{"compound": "AlN (P63mc) with Te on 1.39% of the N sites (6.7×10²⁰ cm⁻³)", "system": "periodic array of neutral dopants, at the undoped r2SCAN lattice, site symmetry m, no spin-orbit coupling", "method": "DFT (r2SCAN)", "remark": "not checked against measurements; the valence band edge is ill-defined", "calculated band centre of the majority-spin Te p impurity band in the band gap above the VBM [eV]": 0.53, "calculated bottom of the majority-spin Te p level in the gap above the valence band edge [eV]": 0.33, "calculated upper edge of the majority-spin tellurium p level in the band gap above the valence-band maximum [eV]": 0.73, "majority-spin Te p gap-state occupancy [%]": 100, "Te weight of the majority-spin Te p gap level [%]": 40}